Computed values

rock-salt VN was studied in r2SCAN + SOC, where its magnetic anisotropy constant equals -0.13 MJ/m³ and its magnetic anisotropy energy equals -0.015 meV per magnetic atom.
Within r2SCAN + SOC, LuMn2Ge2 (I4/mmm) is found to have a magnetic anisotropy constant of 0.47 MJ/m³ and a magnetic anisotropy energy of 0.13 meV per magnetic atom.